Calculated properties

an As dangling bond (backed by one Al, one Ga and one In) with added SH near the interface of Al2O3 on As-terminated In0.5Ga0.5As(001), 1.1 Å into the In0.5Ga0.5As from interface 1, the upper As-terminated (001) face of In0.5Ga0.5As against Al2O3 / HSE06 (remark: one site in one model; the site was built around H, so may be tight; a lower structure may be missing; the passivant doesn't stay bonded at the defect; the defect moves or rebonds away from this site; not checked against measurements) / free-radical SH binding energy (positive for binding), total charge 0 unchanged 2.30 eV / binding energy of SH (positive for bound) referenced to the free SH radical, EF at the valence-band maximum of In0.5Ga0.5As 1.74 eV / Eb relative to an isolated SH radical (positive if bound), EF at midgap of In0.5Ga0.5As 2.00 eV / SH removal energy to a free SH radical with EF at the In0.5Ga0.5As conduction-band minimum 2.26 eV
wurtzite GaN (space group P63mc), Li on Ga's site next to Sc on Ga's site, net spin 1 μB at charge -1 and 0 μB at charge -2 / DD-r2SCAN (remark: such values missed their lab check) / vertical luminescence energy for conduction-band electron capture, initial defect charge -1 1.47 eV / vertical defect-to-conduction-band transition energy, initial charge -2 2.91 eV / vertical luminescence energy for valence-band hole capture, initial defect charge -2 0.78 eV / vertical photoionization energy for hole emission from charge state -1 2.22 eV
Ti adatom at a close-packed Ta(110) step / r2SCAN+rVV10 (remark: this method missed its lab check on barriers; functionals disagree on its spin; the slab's magnetism may be an artefact) / migration barrier on the upper terrace, by hopping 0.175 eV / edge-diffusion activation barrier at the lower step edge (hop mechanism) 0.303 eV / descent saddle-point energy for the hop mechanism, relative to the upper-edge adsorption site 1.339 eV / Schwoebel barrier for hopping over the step edge (descent saddle less terrace saddle) 1.189 eV / step-descent barrier by exchange, from the upper step edge 0.596 eV / saddle-point energy for step descent by exchange relative to the terrace-diffusion saddle point 0.446 eV
Si(100)-(2×1):F with one F per dimer Si atom, one impact of a neutral 75 eV Ar atom, normal incidence, impact parameter 1.31 Å to Si (2.5 Å below the top) and 0.63 Å to another Si (3.9 Å below the top), slab at 0 K, at the instant of peak force on the projectile / r2SCAN molecular dynamics (remark: the slab is thin for this impact; one trajectory, not a mean) / projectile depth d below the host's uppermost atom (d < 0 above it) 2.82 Å
cubic GaP (space group F-43m, no. 216), cleavage fracture on (111) planes, cleaved between atomic layers 2.36 Å apart, one surface Ga-terminated and the other P-terminated / r2SCAN / normal traction Tn at rigid opening δ = 1.4 Å 13.9 GPa / normal traction Tn at rigid opening δ = 1.9 Å 6.73 GPa / normal traction Tn at rigid opening δ = 2.6 Å 2.22 GPa / normal traction Tn at rigid opening δ = 3.6 Å 0.34 GPa
p(2×2) asymmetric-dimer reconstruction of clean Ge(100), Ga atom (bonded to 3 C, and to Ge of the surface) of intact adsorbed GaEt3, surface coverage 0.78 nm⁻² / r2SCAN ΔSCF on r2SCAN+rVV10 geometries (remark: not checked against measurements; at best metastable, as a reacted form is lower) / Ga 2p3/2 CLS relative to gas-phase GaEt3 reference (Ga bonded to 3 C) -2.28 eV / initial-state part of the Ga 2p3/2 shift (relative to Ga bonded to 3 C in gaseous GaEt3) 0.05 eV / final-state (screening) part of the Ga 2p3/2 shift (relative to Ga bonded to 3 C in gaseous GaEt3) -2.33 eV
(01-12) surface of α-AlF3 at its hexacoordinate site, reaction Al(CH3)* + 2 F* → Al vacancy + AlF2(CH3)(g) at a top Al atom (originally bonded to 6 F), 1.92 nm² slab cell / rev-vdW-DF2//r2SCAN+rVV10 (remark: not checked against measurements) / etch product desorption energy 4.47 eV
amorphous In-Zn mixed oxide with a molar In-to-Zn ratio of 2:1, O atom (bonded to 3 In and 1 Zn; 2.99 Å from the defect) at two interstitial H from a split H2 (charge 0; as one H on metal and a hydroxyl; the metals nearest to either H are Zn at 1.6 Å, Zn at 2.4 Å, In at 2.5 Å, Zn at 2.6 Å and In at 2.7 Å) / LAK on r2SCAN geometries (remark: such values missed their lab check; a learned potential made the glass; the sign means little, as η is near 1) / electric quadrupole coupling constant C_Q of the O-17 nucleus -1.47 MHz
amorphous Ga-Zn mixed oxide with a molar Ga-to-Zn ratio of 1:5, O atom (bonded to 1 Ga and 3 Zn; 3.21 Å from the defect) at an O vacancy with one H 2.6 Å away (charge -1; as H on metal; the missing O was bonded to 1 Ga and 2 Zn; the metals nearest to the vacant site are Zn at 1.4 Å, Zn at 1.5 Å, Zn at 1.8 Å, Ga at 2.5 Å and Zn at 2.9 Å) / LAK on r2SCAN geometries (remark: such values missed their lab check; a learned potential made the glass; it may ionize in a larger cell; metals trap two of the electrons, and in HSE06 such forms are almost never as stable as charge +1) / electric quadrupole coupling constant C_Q of the O-17 nucleus -3.96 MHz
β-Si3N4(0001) with NH2 and NH coverages of 6.0 and 6.0 nm⁻², etch step (*N)ZrF3 + HF(g) + H2O(g) → *NH + H2O(g) + ZrF4(g) (HF breaking the last Zr-N back bond, with H2O as the proton's relay; once the site has reacted with 2 HF; Zr in place of the reacting Si atom; the site also has a dative bond to *NH2), A_cell = 1.50 nm² / RPBE//r2SCAN+rVV10 (remark: r2SCAN+rVV10 missed its lab check on barriers; a higher saddle may lie on the way) / forward barrier from the adsorbed state 1.12 eV / ETS (relative to separated reactants) 0.45 eV / activation energy of the reverse reaction starting from the adsorbed products 1.52 eV / effective activation energy Ea,eff (largest rise from any state to any subsequent state, desorption included) 1.12 eV
hafnon (HfSiO4), complex of a substitutional N impurity at the O site and a substitutional N impurity at the O site, charge +1, spin 1/2, about C1 symmetry, nucleus: O with 1 Si at 1.61 Å and 2 Hf at 2.13 to 2.30 Å, 2.83 Å from the atom with the most spin / r2SCAN on HSE06 geometries (remark: a lower, rearranged state exists) / N↑ − N↓ in the atom's Voronoi cell 0.018 electrons
AlN, substitutional Zn impurity at the Al site, charge +1, spin 1, about Cs symmetry, nucleus: Al with 4 N at 1.87 to 1.93 Å, 1.93 Å from the atom with the most spin / DD-PBE0 on HSE06 geometries / aluminum-27 nuclear quadrupole coupling eQV_zz/h 6.87 MHz / N↑ − N↓ in the atom's Voronoi cell 0.000 electrons
rhombohedral LaAlO3, complex of a missing Al atom and a missing O atom, charge -3, atom: Al with 5 O at 1.91 to 1.92 Å, 1.9 Å from the defect / HSE06 ΔSCF on r2SCAN geometries (remark: such values missed their lab check, which had only other elements) / Al 2p core-level shift relative to the perfect crystal -1.12 eV
Be-doped SiGe (F-43m, 7.3×10²⁰ cm⁻³, 3.12% of Si sites substituted), ordered alloy phase, periodic dopants in the neutral charge state, undoped r2SCAN lattice vectors, spin-orbit effects omitted / HSE06 on r2SCAN geometries (remark: this method missed its lab check) / calculated bandgap shift of the undoped host with the same number of holes and a uniform compensating background -0.012 eV / conductivity effective mass of the undoped host with an equal hole concentration in jellium 0.345 m_0 / bare plasma frequency ωp of the pristine host at equal hole density in a uniform neutralising background 2.42 eV
C-type Y2O3, O self-interstitial, total spin moment of 0 μB in the +2 charge state and 1 μB in the +1 charge state / r2SCAN (remark: one charge would lose its carrier to a band; such energies were too low in their lab check) / vertical luminescence energy for conduction-band electron capture, initial defect charge +2 1.29 eV
Cu2O (space group Pn-3m), Na on Cu's site next to Zn on Cu's site, charge -1, atom: O with 3 Cu at 1.84 to 1.91 Å, 1 Zn at 2.05 Å and 1 Na at 2.48 Å, 2.1 Å from the defect / r2SCAN ΔSCF (remark: such values missed their lab check) / O 1s BE shift due to initial-state effects, relative to the perfect lattice -0.78 eV